Relaxed structures from a DFT study of these cases:
- an inhibitor layer of butylsilane (bound by SiH3(nBu) + H* → SiC4H11* + H2) on amorphous HfO2 with 6.7 OH per nm²
- a full inhibitor layer of butylsilane (bound by SiH3(nBu) + H* → SiC4H11* + H2) on amorphous HfO2 with 6.7 OH per nm²

They can include metastable forms and reference structures, such as a clean host or a free molecule. Learned potentials proposed many of the starting structures, and made any amorphous part.

A slab (H14Hf28O63), relaxed in r2SCAN+rVV10 with the first 49 atoms held:
105
Lattice="11.0452 0 0 -0.3012 10.8186 0 0 0 32.5" pbc="T T F"
H 3.936 6.808 6
O 4.147 7.473 6.655
H 0.503 1.544 7.021
H 2.618 3.776 7.005
O 1.034 0.885 7.479
O 1.971 3.436 7.627
H 6.892 8.544 7.691
O 1.544 9.102 7.869
O 9.528 8.735 8.066
Hf 3.057 7.979 8.209
H 4.377 10.627 8.22
O 2.018 6.307 8.3
O 4.565 9.685 8.312
O 6.901 8.257 8.61
Hf -0.088 9.996 8.559
O 10.165 4.413 8.75
Hf 2.333 1.742 8.914
O 4.261 1.958 8.916
Hf 1.026 4.792 8.981
H 6.879 6.044 8.958
O 9.872 0.572 9.287
O 6.962 5.309 9.578
O 7.571 2.533 9.751
Hf 8.725 8.243 9.782
O 1.72 0.124 9.932
Hf 5.617 9.168 10.042
O 1.548 3.061 10.13
Hf 8.717 4.309 10.109
O 3.958 7.954 10.117
Hf 5.618 2.347 10.356
O 9.403 6.454 10.389
O 10.53 9.066 10.431
O 5.564 0.263 10.567
Hf 8.797 1.012 10.78
O 7.66 9.826 10.836
O 0.983 5.385 10.872
O 5.046 4.194 10.951
O 6.887 7.56 10.973
O 9.74 2.813 11.216
Hf 6.206 5.764 11.69
O 1.466 8.172 11.661
Hf 0.733 10.249 11.7
Hf -0.152 6.857 11.828
Hf 0.517 3.438 11.92
O 7.726 4.499 11.956
O 4.279 2.079 12.061
O 6.846 1.814 12.203
Hf 3.387 7.977 12.179
O 5.192 9.052 12.168
O 9.956 0.163 12.263
O 0.979 1.477 12.338
O 4.172 6.112 12.326
O 2.797 10.177 12.55
Hf 5.154 0.3 12.634
O 10.298 5.037 12.595
Hf 7.384 8.696 12.744
Hf 4.025 4.007 12.763
O 9.406 8.09 12.79
O 2.09 3.864 13.161
O 6.733 6.884 13.467
O 6.69 10.458 13.487
Hf 7.48 3.124 13.611
O 5.769 4.236 13.611
O 0.451 9.903 13.728
O 0.391 6.869 13.917
Hf 10.791 1.062 13.99
O -0.07 3.154 14.232
O 3.02 8.107 14.24
O 8.86 1.724 14.261
O 4.432 0.152 14.532
Hf 10.225 5.152 14.58
O 8.281 4.698 14.803
Hf 10.159 8.593 14.752
O 7.941 8.762 14.834
Hf 2.248 10.084 14.76
H 5.795 4.867 14.928
O 3.201 5.19 15.012
Hf 7.914 0.126 15.14
O 1.574 1.223 15.07
O 6.564 1.861 15.095
Hf 1.863 3.329 15.166
O 3.902 2.854 15.325
Hf 7.419 6.694 15.377
Hf 1.933 6.799 15.373
O 9.63 10.517 15.393
O 9.459 6.837 15.618
O 0.747 5.049 15.821
O 5.879 5.311 15.846
O 0.994 8.617 15.858
Hf 4.933 1.318 16.091
O 3.118 10.67 16.71
O 6.252 10.696 16.714
Hf 4.19 4.663 16.805
O 6.642 7.648 16.957
H 6.161 9.767 17
O 2.966 6.457 17.161
O 2.349 3.589 17.252
H 6.058 7.147 17.545
H 2.517 10.72 17.458
O 5.061 2.8 17.617
H 1.68 4.163 17.644
H 3.171 6.913 17.981
H 5.54 2.809 18.446
O 4.905 5.528 18.494
H 5.615 5.177 19.033

A slab (C16H54Hf28O63Si4), relaxed in r2SCAN+rVV10 with the first 49 atoms held:
165
Lattice="11.0452 0 0 -0.3012 10.8186 0 0 0 32.5" pbc="T T F"
H 3.936 6.808 6
O 4.147 7.473 6.655
H 0.503 1.544 7.021
H 2.618 3.776 7.005
O 1.034 0.885 7.479
O 1.971 3.436 7.627
H 6.892 8.544 7.691
O 1.544 9.102 7.869
O 9.528 8.735 8.066
Hf 3.057 7.979 8.209
H 4.377 10.627 8.22
O 2.018 6.307 8.3
O 4.565 9.685 8.312
O 6.901 8.257 8.61
Hf -0.088 9.996 8.559
O 10.165 4.413 8.75
Hf 2.333 1.742 8.914
O 4.261 1.958 8.916
Hf 1.026 4.792 8.981
H 6.879 6.044 8.958
O 9.872 0.572 9.287
O 6.962 5.309 9.578
O 7.571 2.533 9.751
Hf 8.725 8.243 9.782
O 1.72 0.124 9.932
Hf 5.617 9.168 10.042
O 1.548 3.061 10.13
Hf 8.717 4.309 10.109
O 3.958 7.954 10.117
Hf 5.618 2.347 10.356
O 9.403 6.454 10.389
O 10.53 9.066 10.431
O 5.564 0.263 10.567
Hf 8.797 1.012 10.78
O 7.66 9.826 10.836
O 0.983 5.385 10.872
O 5.046 4.194 10.951
O 6.887 7.56 10.973
O 9.74 2.813 11.216
Hf 6.206 5.764 11.69
O 1.466 8.172 11.661
Hf 0.733 10.249 11.7
Hf -0.152 6.857 11.828
Hf 0.517 3.438 11.92
O 7.726 4.499 11.956
O 4.279 2.079 12.061
O 6.846 1.814 12.203
Hf 3.387 7.977 12.179
O 5.192 9.052 12.168
O 9.971 0.178 12.255
O 0.997 1.494 12.348
O 4.18 6.125 12.354
Hf 5.176 0.306 12.641
O 10.288 5.045 12.607
O 2.781 10.185 12.557
Hf 4.042 3.953 12.821
O 9.414 8.108 12.81
Hf 7.387 8.687 12.752
O 2.071 4.005 13.146
O 6.771 6.884 13.47
O 6.715 10.457 13.49
Hf 7.475 3.153 13.581
O 5.808 4.335 13.617
O 0.444 9.91 13.729
O 0.405 6.866 13.924
Hf 10.775 1.071 13.986
O -0.059 3.159 14.211
O 3.006 8.114 14.247
O 8.846 1.749 14.271
O 4.445 0.09 14.526
Hf 10.256 5.149 14.596
Hf 2.244 10.103 14.749
O 3.876 2.813 14.817
Hf 10.156 8.621 14.76
O 8.298 4.709 14.85
H 5.721 5.009 14.931
O 7.92 8.753 14.874
O 6.496 1.861 14.955
O 1.557 1.231 15.067
Hf 1.872 3.337 15.101
O 3.196 5.21 15.145
Hf 7.882 0.155 15.16
Hf 7.484 6.671 15.388
Hf 1.922 6.827 15.378
O 9.606 10.538 15.365
O 9.515 6.843 15.621
O 0.774 5.019 15.85
O 5.817 5.475 15.847
Hf 4.828 1.477 15.949
O 0.99 8.646 15.872
H 8.187 2.337 16.528
O 6.407 0.004 16.666
O 3.07 10.814 16.723
Hf 4.198 4.85 16.908
H 5.86 9.958 17.015
O 2.699 3.314 17.107
O 3.045 6.669 17.159
O 7.085 7.424 17.208
O 5.437 3.028 17.316
H 10.444 2.341 17.467
H 9.721 3.945 17.527
C 8.293 2.32 17.618
H 8.637 9.414 17.662
H 2.137 3.352 17.89
H 8.252 1.281 17.963
C 9.655 2.936 17.954
H 3.044 7.193 17.968
H 7.162 4.707 18.227
H 9.942 6.739 18.231
Si 6.793 3.267 18.254
Si 7.993 8.214 18.297
Si 2.506 10.603 18.253
H 1.434 0.348 18.407
H 2.43 9.15 18.578
O 4.438 5.147 18.852
C 9.367 7.194 19.048
H 5.028 0.348 19.091
H 0.586 4.373 19.164
H 3.939 1.697 19.335
H 10.762 8.82 19.336
C 4.012 0.605 19.427
H 1.042 2.661 19.395
C 9.96 3.021 19.446
H 7.115 8.757 19.381
H 8.939 6.364 19.625
H 6.476 2.876 19.653
C 0.352 3.453 19.71
H 9.773 2.047 19.912
H 9.268 3.728 19.92
H 0.995 6.795 19.881
H 3.779 7.378 19.894
C 10.285 8.036 19.937
Si 4.31 6.011 20.219
H 6.708 6.332 20.282
C 0.322 7.22 20.637
H 9.694 8.56 20.699
H 0.543 3.642 20.767
C 3.861 0.189 20.893
H 3.631 9.917 20.972
H 3.313 5.378 21.133
C 5.957 6.203 21.07
H -0.143 6.366 21.143
H 1.571 8.91 21.147
H 2.862 0.456 21.258
H 5.906 0.547 21.432
H 5.806 8.309 21.506
H 6.212 5.265 21.578
C 1.116 8.046 21.636
H 4.844 1.906 21.739
C 4.91 0.814 21.806
H 8.161 7.521 21.934
C 6.028 7.379 22.044
H 1.917 7.466 22.098
H 0.468 8.42 22.432
C 7.391 7.512 22.714
H 5.254 7.285 22.816
H 7.36 9.663 22.966
C 4.76 0.365 23.253
H 7.583 6.62 23.32
H 4.536 10.096 23.331
C 7.511 8.765 23.57
H 3.787 0.656 23.654
H 5.53 0.798 23.894
H 8.493 8.839 24.041
H 6.759 8.774 24.363
